We ran ωB97X-D3(BJ) on a gas-phase ligand-exchange intermediate (reactants B(CH₂CH₃)(CH₃)₂ + Zn(C₂H₅)₂, products B(CH₂CH₃)₂(CH₃) + Zn(C₂H₅)(CH₃)) (singlet state, old and new bonds both present) and found that its Mayer bond order of the additional C–Zn bond between the two reactants is 0.19 and its sum of Hirshfeld atomic charges Σq over the fragment from reactant 1 is -0.25 e.